Computed values

Formula & Space group & Method & Result \\
\hline
monoclinic Co2Cu5Ni & P2/m & GGA-PBEsol & volume 11 Å³/atom \\
CSi3 & Cmcm & HSE & density of states within about 0.2 eV of the Fermi level 0.037 states/eV per atom \\
monoclinic ordered Ta0.5Nb0.5As0.5P0.5 & Pc & HSE & volume 16 Å³/atom \\
tetragonal Cu2HgSiS4 & I-42m & HSE & calculated smallest direct gap 1.583 eV \\